DFT results

Crystal, Theory, Smallest cross-interface atomic separation [Å], Interfacial dipole [eV]
MgAl2C2(0001) (P-3m1) covered by TiB2(10-11) (P6/mmm), r²SCAN+rVV10, 1.60, 1.10